Simulation summary

LAK on r²SCAN geometries run on amorphous In-Ga-Zn-O (In:Ga:Zn = 1:3:2), Zn atom (bonded to 3 O; to 4 O without the defect; 1.45 Å from the defect) at an O vacancy (charge 0; the missing O was bonded to 1 In, 1 Ga and 2 Zn; nearest metals Ga at 1.4 Å, Zn at 1.4 Å, In at 2.5 Å, Zn at 2.7 Å and Zn at 3.4 Å) (remark: such values missed their lab check; a learned potential made the glass) finished: ⁶⁷Zn quadrupole coupling C_Q (eQV_zz/h) = 12.8 MHz
HSE06 on r²SCAN geometries run on amorphous In-Ga-Zn oxide (In:Ga:Zn = 4:2:3), Zn atom (bonded to 4 O at 1.93 to 2.05 Å), defect-free, quenched sample 1 (remark: such values missed their lab check; a learned potential made the glass) finished: ⁶⁷Zn quadrupole coupling C_Q (eQV_zz/h) = -18.3 MHz
LAK on r²SCAN geometries run on InGaZnO4 in a low-density amorphous state at 5.53 g/cm³, Zn atom (bonded to 4 O at 1.87 to 2.15 Å), defect-free, quenched sample 7 (remark: such values missed their lab check; a learned potential made the glass) finished: ⁶⁷Zn quadrupole coupling C_Q (eQV_zz/h) = -31.8 MHz
LAK on r²SCAN geometries run on amorphous In-Ga-Zn-O (In:Ga:Zn = 1:3:6), Zn atom (with a share of the trapped electrons; neighbours O at 1.99, 2.00 and 2.00 Å; nearest metal In at 2.59 Å; 4.65 Å from the defect) at interstitial H (charge -1; as a hydroxyl; nearest metals Zn at 2.4 Å, Zn at 2.7 Å, In at 2.7 Å, In at 2.7 Å and In at 2.8 Å) (remark: such values missed their lab check; a learned potential made the glass; metals trap two of the electrons, and in HSE06 such forms are almost never as stable as charge +1; includes a lasting rearrangement of the glass) finished: ⁶⁷Zn quadrupole coupling C_Q (eQV_zz/h) = 20.0 MHz, quadrupole asymmetry parameter η = 0.51
LAK on r²SCAN geometries run on amorphous In-Ga-Zn-O (In:Ga:Zn = 1:1:2), Zn atom (bonded to 5 O; 2.86 Å from the defect) at an O vacancy holding two H (charge 0; as two H on metals; the missing O was bonded to 2 In and 2 Zn; nearest metals Zn at 1.8 Å, In at 2.2 Å, In at 2.4 Å, Zn at 3.0 Å and Ga at 3.4 Å) (remark: such values missed their lab check; a learned potential made the glass) finished: ⁶⁷Zn quadrupole coupling C_Q (eQV_zz/h) = 19.8 MHz
LAK on r²SCAN geometries run on amorphous In-Zn oxide (In:Zn = 1:3), Zn atom (bonded to 5 O; 2.87 Å from the defect) at interstitial H (charge +1; as a hydroxyl; nearest metals Zn at 2.2 Å, Zn at 2.3 Å, In at 2.7 Å, In at 2.8 Å and Zn at 2.9 Å) (remark: such values missed their lab check; a learned potential made the glass) finished: ⁶⁷Zn quadrupole coupling C_Q (eQV_zz/h) = 18.6 MHz
LAK on r²SCAN geometries run on amorphous In-Zn oxide (In:Zn = 1:5), Zn atom (bonded to 4 O; 3.16 Å from the defect) at an O vacancy (charge +2; the missing O was bonded to 2 In and 2 Zn; nearest metals In at 1.8 Å, Zn at 2.2 Å, Zn at 2.5 Å, In at 2.9 Å and Zn at 3.2 Å) (remark: such values missed their lab check; a learned potential made the glass) finished: ⁶⁷Zn quadrupole coupling C_Q (eQV_zz/h) = 16.7 MHz
HSE06 on r²SCAN geometries run on amorphous indium-zinc oxide (1:1 In:Zn), Zn atom (bonded to 5 O; 3.30 Å from the defect) at an O vacancy holding one H (charge +1; as H on metal; the missing O was bonded to 4 In; nearest metals In at 2.1 Å, In at 2.2 Å, In at 2.2 Å, In at 2.4 Å and Zn at 3.5 Å) (remark: such values missed their lab check; a learned potential made the glass) finished: ⁶⁷Zn quadrupole coupling C_Q (eQV_zz/h) = -12.3 MHz
r2SCAN meta-GGA run on amorphous gallium-zinc oxide (1:1 Ga:Zn), Zn atom (bonded to 4 O; to 5 O without the defect; 3.27 Å from the defect) at interstitial H (charge +1; as a hydroxyl; nearest metals Ga at 2.4 Å, Ga at 2.6 Å, Zn at 2.6 Å, Zn at 2.6 Å and Zn at 2.6 Å) (remark: such values missed their lab check; a learned potential made the glass; includes a lasting rearrangement of the glass) finished: ⁶⁷Zn quadrupole coupling C_Q (eQV_zz/h) = -21.7 MHz, quadrupole asymmetry parameter η = 0.66
HSE06 on r²SCAN geometries run on amorphous In-Ga-Zn oxide (In:Ga:Zn = 3:1:2), Zn atom (bonded to 6 O; 3.61 Å from the defect) at an O vacancy holding one H (charge +1; as H on metal; the missing O was bonded to 3 In; nearest metals In at 2.1 Å, In at 2.2 Å, In at 2.6 Å, Zn at 3.3 Å and Zn at 3.5 Å) (remark: such values missed their lab check; a learned potential made the glass) finished: ⁶⁷Zn quadrupole coupling C_Q (eQV_zz/h) = 14.5 MHz
HSE06 on r²SCAN geometries run on amorphous In-Ga-Zn-O (In:Ga:Zn = 5:1:6), Zn atom (bonded to 4 O; 2.39 Å from the defect) at interstitial H (charge -1; as a hydroxyl; nearest metals Zn at 2.4 Å, Ga at 2.5 Å, Zn at 2.6 Å, In at 2.8 Å and In at 3.0 Å) (remark: such values missed their lab check; a learned potential made the glass; it may ionize in a larger cell; metals trap two of the electrons, and in HSE06 such forms are almost never as stable as charge +1) finished: ⁶⁷Zn quadrupole coupling C_Q (eQV_zz/h) = 31.1 MHz
HSE06 on r²SCAN geometries run on amorphous In-Ga-Zn oxide (In:Ga:Zn = 4:1:1), Zn atom (bonded to 4 O; 3.04 Å from the defect) at an O vacancy (charge +2; the missing O was bonded to 3 In and 1 Ga; nearest metals In at 2.2 Å, Ga at 2.2 Å, In at 2.4 Å, In at 2.7 Å and Zn at 3.0 Å) (remark: such values missed their lab check; a learned potential made the glass; includes a lasting rearrangement of the glass) finished: ⁶⁷Zn quadrupole coupling C_Q (eQV_zz/h) = 26.8 MHz
HSE06 on r²SCAN geometries run on amorphous gallium-zinc oxide (1:5 Ga:Zn), Zn atom (bonded to 3 O; 3.69 Å from the defect) at an O vacancy holding one H (charge -1; as H on metal; the missing O was bonded to 4 Zn; nearest metals Zn at 1.7 Å, Zn at 2.1 Å, Zn at 2.2 Å, Zn at 2.7 Å and Ga at 3.1 Å) (remark: such values missed their lab check; a learned potential made the glass; it may ionize in a larger cell; metals trap two of the electrons, and in HSE06 such forms are almost never as stable as charge +1) finished: ⁶⁷Zn quadrupole coupling C_Q (eQV_zz/h) = 48.0 MHz
HSE06 on r²SCAN geometries run on amorphous In-Ga-Zn-O (In:Ga:Zn = 1:1:4), Zn atom (bonded to 4 O; 3.55 Å from the defect) at interstitial H (charge -1; as a hydroxyl; nearest metals In at 2.4 Å, Zn at 2.5 Å, In at 2.6 Å, Zn at 2.6 Å and Ga at 3.5 Å) (remark: such values missed their lab check; a learned potential made the glass; it may ionize in a larger cell; metals trap two of the electrons, and in HSE06 such forms are almost never as stable as charge +1) finished: ⁶⁷Zn quadrupole coupling C_Q (eQV_zz/h) = 11.1 MHz
r2SCAN meta-GGA run on amorphous In-Ga-Zn-O (In:Ga:Zn = 2:3:1), Zn atom (bonded to 4 O; 3.04 Å from the defect) at interstitial H (charge -1; as H on metal; nearest metals Ga at 1.6 Å, In at 2.2 Å, Ga at 3.0 Å, Zn at 3.0 Å and Ga at 3.3 Å) (remark: such values missed their lab check; a learned potential made the glass; usually not the lowest form at this charge; includes a lasting rearrangement of the glass) finished: ⁶⁷Zn quadrupole coupling C_Q (eQV_zz/h) = 22.8 MHz, quadrupole asymmetry parameter η = 0.60
r²SCAN with semicore states run on amorphous gallium-zinc oxide (1:2 Ga:Zn), Zn atom (bonded to 5 O at 2.00 to 2.17 Å), defect-free, quenched sample 2 (remark: such values missed their lab check; a learned potential made the glass) finished: ⁶⁷Zn quadrupole coupling C_Q (eQV_zz/h) = 27.4 MHz